Compound; Space group; System; Functional; Remark; Result
Rh2Au2Hg2Cd3; Cmmm; -; r2SCAN; -; calculated E_gap 0.0 eV
CaMg₂Zr₃N₆; P3̄m1, #164; -; r2SCAN; -; "G-modulus 131 GPa; elastic modulus (E) 318 GPa"
BaSrGe; Pnma, #62; (100) slab; r2SCAN; -; surface formation energy 0.5 J m-2
NaPd3Ge2; Imma; -; r2SCAN; -; bulk modulus B0 103 GPa
Te₆S₃O₂₀; Pm, #6; -; r2SCAN+D4; -; bulk modulus B0 33 GPa
Rb₂PtTe₂; Immm, #71; (010) slab; r2SCAN+rVV10; -; surface formation energy 0.5 J m-2
Y3Pd4; R-3; (4-3-11) surface; r2SCAN; -; surface formation energy 1.2 J m-2
BiSc₃Ti₅O₁₆; C2/m, #12; -; r2SCAN; -; mean atomic volume 13 Å³ per atom
Ge₂SiN₄; R3̄, #148; -; r2SCAN; -; E_form -0.5 eV/atom
Nb₅AlSb₂; I4/mcm, #140; -; r2SCAN; -; E_form -0.4 eV/atom
Sc₁₅Zr₂₁B₄C₃₆; Cm, #8; (001) slab; RPBE; on the second side of (001), with the saddle 0.30 eV below the gas; RPBE activation energy for H₂O dissociation from the gas phase 0.00 eV
Ca2SnTe3; I4/mmm; element: Ca; r2SCAN; -; mean Ca 2p3/2 core-level shift due to screening 1.02 eV
Y2FeSbO7; Imma; (101) surface; r2SCAN+U; -; surface formation energy 1.4 J m-2
Ge₂SiP₄; I4̄2m, #121; -; LAK; -; mean atomic volume 21 Å³ per atom
Ta16CuGe4C8Se8; P63/mmc; -; r2SCAN; -; E_form -0.7 eV/atom
LuCuO₂; R3̄m, #166; -; r2SCAN; -; "stabilisation energy of the self-trapped hole relative to the delocalised hole 0.03 eV; self-trapped hole (STH) level above Ev 0.55 eV"